crystal	symmetry	system	functional	remark	result
monoclinic zirconium(IV) oxide	-	arsenic-on-oxygen substitution (As_O), oxygen site having 3 zirconium neighbours, mean distance 2.09 Å, excess of spin-up over spin-down worth 1 μB at charge 0 and 0 μB at charge -1	HSE06	it has rearranged away from the named sites; one charge is never the lowest (negative U); the host also self-traps holes; such energies were too low in their lab check	vertical optical emission energy, defect to valence band, charge -1 before capture 2.50 eV; E_abs for hole photoemission to the valence band from q = 0 (vertical) 4.30 eV
cubic gallium monoarsenide	F-43m	Ga-core undissociated 60° dislocation with Te on the As site,, Burgers vector 1/2⟨110⟩, line along ⟨110⟩, glide plane (111), core structure: glide set, with a 5/7 ring and a single period, one defect per 16.0 Å of line	HSE06 on r²SCAN geometries	not checked against measurements	lowest-formation-energy charge state in the dislocation core, EF at midgap 1 e; stable q (bulk site, EF − EV = Eg/2) 1 e
amorphous indium gallium oxide with an atomic In:Ga ratio of 1:2	-	O atom (bonded to 2 In and 1 Ga; to 1 In and 2 Ga without the defect; 1.54 Å from the defect) at an O vacancy holding two H (charge +2; as one H on metal and a hydroxyl; the missing O was bonded to 2 In and 1 Ga; nearest metals Ga at 1.9 Å, In at 2.3 Å, In at 2.4 Å, In at 3.4 Å and Ga at 3.5 Å)	HSE06 on r²SCAN geometries	such values missed their lab check; a learned potential made the glass; includes a lasting rearrangement of the glass	¹⁷O quadrupolar coupling constant C_Q 5.12 MHz
amorphous 2:1:2 indium-gallium-zinc oxide	-	Zn atom (bonded to 4 O; 2.88 Å from the defect) at interstitial H (charge +1; as a hydroxyl; nearest metals Zn at 2.5 Å, In at 2.6 Å, In at 2.7 Å, Zn at 2.9 Å and In at 3.1 Å)	r2SCAN	not checked against measurements; a learned potential made the glass; without the cell's charged background, about 0.2 eV higher per unit of positive charge; with the core hole its sign may differ	initial-state Zn 1s core-level shift (CLS) from the mean Zn binding energy in the defect-free film -0.15 eV; initial-state Zn 1s core-level binding energy shift relative to the same atom in the defect-free structure -0.11 eV
a-InGaZnO4 terminated by OH at an areal density of 6.9 nm⁻²	-	band of the O-H stretch of OH bonded to two Zn (one mode per cell) at the reacting site before the step O-H* + WF6 → O-WF5* + HF, slab model with a cell area of 1.2 nm²	PBEsol	one small patch, and a learned potential made the glass	average length of the stretching bonds 0.976 angstrom
an O vacancy with added N near the interface of amorphous Al2O3 on amorphous InGaZn4O7	-	2.2 Å into the amorphous InGaZn4O7 from interface 1	HISS	one site in one model; the defect moves or rebonds away from this site; includes a wider rearrangement of the stack; the same calculation in HSE06 missed its lab check	defect level (+5/+4) above EV of a-InGaZn4O7 1.46 eV; defect level (+4/0) above EV of a-InGaZn4O7 1.89 eV
clean rutile GeO2(110) slab	-	ordered monolayer of the phosphonic acid C4H11O3P (R-PO(OH)2 → RPO3H* + H*, R = butyl, H* on a surface anion)	r²SCAN+rVV10 on rev-vdW-DF2 geometries	not checked against measurements; sensitive to the slab's thickness; a small difference, which magnifies errors; at one density or more, a proton has passed between the heads, so the equation gives their average form	energy change per molecule added on taking the packing density from 2.80 to 3.74 per nm² (negative if energy is released) -1.7 eV
CH2CHCH2* → CH2CHCH* + H* on N/Ti-terminated TiN(100)	-	-	harmonic transition-state theory on r²SCAN+rVV10//rev-vdW-DF2	the same calculation in rev-vdW-DF2 missed its lab check on barriers	log10(kf/s⁻¹) at 200 °C -6.4; log10(kf/s⁻¹) at 300 °C -3.1; log10(kf/s⁻¹) at 400 °C -0.7; 300 °C reverse rate constant per site at unit coverages, log10(k/s⁻¹) 8.1
clean (110) surface of tungsten	-	C atom (in C2H6Al; bonded to 3 H and Al, and to W of the surface) of the adsorbed product of the step AlHMe2 → AlMe2* + H*, 0.88 nm⁻² coverage	RPBE ΔSCF on r²SCAN+rVV10 geometries	not checked against measurements; the product may have lower forms	core-level C 1s binding-energy shift (relative to C bonded to 3 H and Al in gaseous AlHMe2, after adding the adsorbate-free surface's work function) -1.52 eV
wurtzite GaN	P63mc	Cd on Ga's site next to In on Ga's site, charge 0, spin 1/2, about Cs symmetry, nucleus: Ga with 4 N at 1.93 to 1.95 Å, 1.95 Å from the atom with the most spin, mean of 2 alike	DD-PBE0 on HSE06 geometries	the isotropic part lacks core polarization	isotropic hf interaction constant a of ⁶⁹Ga -75.2 MHz; Ga-69 dipolar hyperfine constant A_dip (A∥ = A_iso + 2A_dip) 1.43 MHz
adsorbed SiH3 on the Si-terminated CoSi2(111) slab with a preadsorbed iPr-dad coverage of 0.7 nm⁻²	-	1.49 nm² cell, iPr-dad: 1,4-diisopropyl-1,4-diazabutadiene	r²SCAN+rVV10//rev-vdW-DF2	the same calculation in rev-vdW-DF2 missed its lab check on clean surfaces; the clean surface's cell may differ in width	adsorption energy difference from the bare surface (positive if weaker) -0.12 eV
otherwise H-covered Si(110)	-	band of the rock of SiH3 bonded to Si (2 modes per cell) at the reacting site after the step Si2H6(g) → Si2H5* + H* (at two bonded surface atoms (bare Si and bare Ge)), 1.3 nm² cell	r²SCAN+rVV10	the product may have lower forms	ω_harm (lowest mode of the band) 505 cm-1; ω_harm (highest mode of the band) 518 cm-1; harmonic wavenumber for polarization perpendicular to the surface 505 cm-1; harmonic wavenumber for an electric field parallel to the surface 511 cm-1
diamond-cubic Ge	Fd-3m	Ga on Ge's site next to interstitial F, in its lowest form at each charge	HSE06	it may have changed its form	change in defect formation energy at +2% biaxial strain in the (001) plane, most favorable orientation, charge state 0 -218 meV; strain-induced shift in formation energy for the lowest-energy defect orientation, uniaxial stress along [110], +1% strain, q = 0 -87 meV
gas-phase addition Mo((CH3)3CN)2Cl2 + HCl → Mo((CH3)3CNH)((CH3)3CN)Cl3	-	-	ωB97X-D3(BJ)	-	ΔS_rxn at 298 K and 1 bar -153.7 J/(mol K); ΔZPE of reaction 17.4 kJ/mol
β-Si3N4(0001) functionalized with NH2 at 6.0/nm² and NH at 6.0/nm²	-	band of the bend of NH bonded to two Si (3 modes per cell) at the reacting site before the step N-H* + HfCl4 → N-HfCl3* + HCl, slab model with a cell area of 1.5 nm²	rev-vdW-DF2	not checked against measurements	infrared band strength per cell for out-of-plane polarisation 32 km/mol
CpCo(CO)2/Pd(111) (bare surface)	-	non-dissociative adsorption, θ = 0.95 nm⁻²	rev-vdW-DF2	-	shortest interfacial C-Pd bond, adsorbate C to substrate Pd 2.00 angstrom
ZnO with 4.17% of anion sites occupied by Se, in the layered hexagonal form held flat	-	supercell of Zn48O46Se2, σij = 0 for all components	r²SCAN+rVV10	not checked against measurements	total energy difference with respect to the wurtzite phase 145.0 meV per formula unit
heavily doped InP (F-43m) with 1.56% substitution of In by Al ([Al] = 3.1×10²⁰ cm⁻³)	-	ordered doping with neutral centers, lattice parameters constrained to undoped r2SCAN+rVV10 values, excluding spin-orbit coupling	TASK on r²SCAN geometries	not checked against measurements	number of mobile carriers per dopant in the bands of the host 0.00
interstitial Ir in amorphous MgAl2O4	-	charge state q = -1, lowest-energy site per supercell, averaged over supercells	r2SCAN	a learned potential made the glass	net Bader charge of Ir -1.10 e; total magnetic moment 0.0 Bohr magnetons
gas-phase ligand-exchange intermediate (reactants HfF4 + SnCl4, products HfClF3 + SnCl3F)	-	S = 0, new bonds formed and old bonds not yet broken	r²SCAN-D4//ωB97X-D3(BJ)	not checked against measurements	enthalpy relative to the separated reactants at 298 K -32.3 kJ/mol
orthorhombic palladium monosilicide	Pnma	(100) cleavage, MnP-type structure, axes b < a < c, a corrugated cut whose sides interlock by 0.03 Å, with Pd outermost on both sides, reconstructed in a cell of 6.13 × 6.91 Å	RPBE on rescaled r²SCAN geometries	not checked against measurements	relaxed cleavage energy (sum over both faces, most stable structure found in r2SCAN) 2.41 J/m^2
near-interface Ge vacancy in HfO2/Ge(001)	-	4-fold Ge-coordinated site in Ge, 1.8 Å away from interface 1, where the upper Ge(001) face meets HfO2	HSE06	one site in one model; the defect moves or rebonds away from this site; includes a wider rearrangement of the stack; not converged with the cell's size; this method missed its lab check	effective U for charge state +2 1.06 eV; effective U for charge state +1 0.93 eV
cubic nickel monoaluminide	Pm-3m	beryllium-on-aluminum substitution (Be_Al)	PBEsol on r²SCAN geometries	not checked against measurements	Be impurity formation energy, referenced to bulk Be and bulk Al 0.77 eV
elementary step MoOCl3* + B* ⟶ MoOCl2* + BCl* on B-precovered Mo(110) at 23.2 B per nm²	-	periodic surface cell of 1.12 square nanometres	r²SCAN+rVV10//rev-vdW-DF2	the same calculation in rev-vdW-DF2 missed its lab check on clean surfaces' barriers	reaction barrier referenced to the separately adsorbed reactants 1.14 eV
O vacancy in the interface region of SiO2 on Si(001), model 3	-	0.9 Å into the Si from interface 1, total charge 0, reaction: Si-Si + H2 → Si-H + H-Si	r²SCAN+rVV10 + transition-state theory with a kT/h prefactor	one path at one site in one model; not checked against measurements	decadic logarithm of the forward rate constant in 1/s, corrected for zero-point energy, at 125 °C -5.6; decadic logarithm of the forward rate constant in 1/s, corrected for zero-point energy, at 400 °C 2.2; zero-point-corrected log10 of the reverse reaction rate in s⁻¹ at 125 °C -11.5; zero-point-corrected log10 of the reverse reaction rate in s⁻¹ at 400 °C -1.3
w-aluminium nitride	-	silicon–zirconium defect pair (Si_Al–Zr_Al), charge +1, spin 1/2, about C1 symmetry, nucleus: Zr with 5 N at 2.03 to 2.73 Å, part of the defect and with the most spin	HSE06	hardly checked against measurements for such a metal; much of the isotropic part may be the PAW potential's error; the isotropic part is numerically unsure by about 3 MHz; the orbital term is left out, and may be large; the isotropic part lacks core polarization	A(⁹¹Zr) principal value (smallest in magnitude) 58.9 MHz; A(⁹¹Zr) principal value (middle in magnitude) 62.5 MHz; ⁹¹Zr principal hyperfine coupling constant of largest magnitude 115 MHz
zincblende zinc monoselenide	-	lithium–hydrogen defect pair (Li_Zn–H_i), charge 0, atom: Li with 3 Se at 2.39 to 2.40 Å, part of the defect	HSE06 ΔSCF on r²SCAN geometries	such values missed their lab check, which had only other elements	Li 1s core-level binding energy shift relative to substitutional Li on the Zn site in charge state -1 1.01 eV
gaseous Co(CO)2(NO)(NMe3)	-	name: dicarbonyl(nitrosyl)(trimethylamine)cobalt	binary-encounter-Bethe (BEB) theory on G0W0 levels//ωB97X-D3(BJ)	not checked against measurements; spin-contaminated	total electron-impact ionization cross section at 8 eV 0.0923 Å²; total electron-impact ionization cross section at 10 eV 0.730 Å²; total electron-impact ionization cross section at 12 eV 1.51 Å²; total electron-impact ionization cross section at 15 eV 2.89 Å²; total electron-impact ionization cross section at 20 eV 7.39 Å²; total electron-impact ionization cross section at 30 eV 15.0 Å²
amorphous In-Ga-Zn oxide (In:Ga:Zn = 10:1:1)	-	In atom (bonded to 5 O and 1 H; to 6 O without the defect; 2.12 Å from the defect) at an O vacancy with one H 3.1 Å away (charge -1; as H on metal; the missing O was bonded to 4 In; the metals nearest to the vacant site are In at 1.7 Å, In at 1.9 Å, In at 2.2 Å, In at 3.1 Å and In at 3.7 Å)	HSE06 on r²SCAN geometries	such values missed their lab check, which had only other elements; a learned potential made the glass; it may ionize in a larger cell; metals trap two of the electrons, and in HSE06 such forms are almost never as stable as charge +1	¹¹⁵In nuclear quadrupole coupling constant (C_Q) -164 MHz
monoclinic hafnium(IV) oxide	-	sulfur–vacancy defect pair (S_O–V_O), charge +1, spin 1/2, on the O site with 3 Hf at a mean 2.08 Å and the O site with 3 Hf at a mean 2.08 Å, about C1 symmetry, nucleus: Hf with 7 O at 2.04 to 2.24 Å, 3.89 Å from the atom with the most spin	r²SCAN on HSE06 geometries	-	net spin within the atom's Voronoi cell 0.007 electrons
amorphous Ga2O3	-	O atom (bonded to 3 Ga at 1.85 to 1.91 Å), defect-free, quenched sample 5	r²SCAN with semicore states	such values missed their lab check; a learned potential made the glass	¹⁷O quadrupolar coupling constant C_Q 5.16 MHz
rock-salt GaN co-doped with 25 at.% Ca and 25 at.% Sn (cation basis)	-	0 GPa, Ga24Ca12Sn12N48 quasirandom supercell, single configuration	r²SCAN+rVV10	-	cell volume per cation 23.33 Å3